NiCu [Pmma], on the lattice of PtCu
functional: PBEsol+SOC
density of states within about 0.2 eV of the Fermi level: 1.578 states/eV per atom
largest spin moment on one atom: 0.333 μB
largest orbital moment on one atom, in size: 0.052 μB

Ga6Zr2Sc [P6/mmm, No. 191]
functional: r2SCAN meta-GGA
density of states within about 0.2 eV of the Fermi level: 0.334 states/eV per atom

Mo5W2Ta [I4/mmm, No. 139]
functional: LAK
density of states within about 0.2 eV of the Fermi level: 0.428 states/eV per atom

BaCdGa [P63/mmc], on the lattice of BaCdSn
functional: DFT-LDA
density of states within about 0.2 eV of the Fermi level: 1.198 states/eV per atom

In3Te4 [R-3m]
functional: DFT-LDA
density of states within about 0.2 eV of the Fermi level: 0.244 states/eV per atom

ZrY2LaO [P4/mmm, No. 123]
functional: HSE06 hybrid DFT
density of states within about 0.2 eV of the Fermi level: 0.892 states/eV per atom

PdPtGe [P4/nmm]
functional: SCAN
density of states within about 0.2 eV of the Fermi level: 0.152 states/eV per atom

NiMoSi2 [P4/nmm, No. 129]
functional: r²SCAN-L
density of states within about 0.2 eV of the Fermi level: 0.239 states/eV per atom

V2Ni2PtPd [Pmm2]
functional: r²SCAN+SOC
density of states within about 0.2 eV of the Fermi level: 0.804 states/eV per atom

Cr2Co [Fd-3m], -0.5% biaxial strain in the (111) plane
functional: r²SCAN+rVV10
remark: doubtful: the average over energy may be far from the value at the Fermi level itself, and can even change the other way
density of states within about 0.2 eV of the Fermi level: 0.916 states/eV per atom

CuMg2Ba [R3m, No. 160]
functional: DFT-LDA
density of states within about 0.2 eV of the Fermi level: 0.675 states/eV per atom
mean Fermi velocity: 4.909 10⁵ m/s

Ag3Mg [Pmmm, No. 47]
functional: LAK
density of states within about 0.2 eV of the Fermi level: 0.277 states/eV per atom
mean Fermi velocity: 11.55 10⁵ m/s

AlPt5Ge [P4/mmm, No. 123]
functional: HSE06 hybrid DFT
density of states within about 0.2 eV of the Fermi level: 0.325 states/eV per atom
shear modulus (Hill average): 91.08 GPa
Young's modulus (Hill average): 240.8 GPa
elastic constant C11: 320.2 GPa
elastic constant C12: 195.6 GPa
elastic constant C13: 170.4 GPa

CrTi2 [Cmcm, No. 63], -2.4% uniaxial strain along [010]
functional: DFT-LDA
density of states within about 0.2 eV of the Fermi level: 1.367 states/eV per atom

MgCd4Se5 [R-3m, No. 166]
functional: optB86b-vdW
density of states within about 0.2 eV of the Fermi level: 0.225 states/eV per atom

GaPtBa [P63/mmc, No. 194]
functional: vdW-DF2
remark: doubtful
density of states within about 0.2 eV of the Fermi level: 0.724 states/eV per atom

3R-TaS2 [R3m], -1% uniaxial strain along [0001]
functional: rVV10
density of states within about 0.2 eV of the Fermi level: 0.821 states/eV per atom
mean Fermi velocity: 2.470 10⁵ m/s
energy relative to the unstrained cell: 0.349 meV/atom
uniaxial stress, positive in tension: -0.584 GPa

AuScTe2 [R3m, No. 160]
functional: AM05
density of states within about 0.2 eV of the Fermi level: 0.156 states/eV per atom
mean Fermi velocity: 3.204 10⁵ m/s

SnCuGe [F-43m]
functional: r²SCAN+rVV10
remark: doubtful
density of states within about 0.2 eV of the Fermi level: 0.482 states/eV per atom
mean Fermi velocity: 10.16 10⁵ m/s

GeTi3C3Sn [Amm2, No. 38]
functional: HSE06 hybrid DFT
density of states within about 0.2 eV of the Fermi level: 0.296 states/eV per atom

W3Cr5 [P4/mmm], on the lattice of V3Cr5
functional: HISS+SOC
density of states within about 0.2 eV of the Fermi level: 0.333 states/eV per atom

Nb3W2C5 [P-6m2, No. 187]
functional: HSE06 hybrid DFT
density of states within about 0.2 eV of the Fermi level: 0.433 states/eV per atom

Hf3FeAl4 [P4/mmm]
functional: PBEsol+SOC
density of states within about 0.2 eV of the Fermi level: 0.719 states/eV per atom

GaPdZr [P-6m2, No. 187], on the lattice of NbPdGa
functional: HSE06 hybrid DFT
remark: doubtful
density of states within about 0.2 eV of the Fermi level: 0.425 states/eV per atom

CoTa2 [I4/mcm, No. 140], +2% biaxial strain in the (110) plane
functional: r2SCAN meta-GGA
remark: doubtful: the average over energy may be far from the value at the Fermi level itself, and can even change the other way
density of states within about 0.2 eV of the Fermi level: 0.863 states/eV per atom

ZnSc4Zr [P4/mmm]
functional: optB88-vdW
density of states within about 0.2 eV of the Fermi level: 1.398 states/eV per atom

Mo2Ta2CN3 [Pm, No. 6]
functional: LDA (VWN)
density of states within about 0.2 eV of the Fermi level: 0.267 states/eV per atom

InMgSrBa [F-43m, No. 216]
functional: r²SCAN+rVV10
density of states within about 0.2 eV of the Fermi level: 0.777 states/eV per atom
mean Fermi velocity: 4.097 10⁵ m/s

NiReB2 [Amm2, No. 38]
functional: DFT-LDA
density of states within about 0.2 eV of the Fermi level: 0.319 states/eV per atom
mean Fermi velocity: 3.813 10⁵ m/s

VPbO2H [P4/mmm, No. 123], on the lattice of BaVO2H
functional: SOGGA
density of states within about 0.2 eV of the Fermi level: 0.440 states/eV per atom
spin polarisation near the Fermi level: 51.50 %
largest spin moment on one atom: 1.520 μB

Co2IrNb [P4/mmm, No. 123], -0.8% biaxial strain in the (110) plane
functional: HSE06 hybrid DFT
density of states within about 0.2 eV of the Fermi level: 0.309 states/eV per atom
mean Fermi velocity: 5.429 10⁵ m/s
energy relative to the unstrained cell: 3.195 meV/atom
mean in-plane stress, positive in tension: -5.052 GPa

Ni2PdCo [R3m, No. 160], +2.4% biaxial strain in the (0001) plane
functional: DFT (PBEsol)
density of states within about 0.2 eV of the Fermi level: 1.281 states/eV per atom
mean Fermi velocity: 2.638 10⁵ m/s
spin polarisation near the Fermi level: -71.40 %
largest spin moment on one atom: 1.859 μB
energy relative to the unstrained cell: 16.26 meV/atom
mean in-plane stress, positive in tension: 8.717 GPa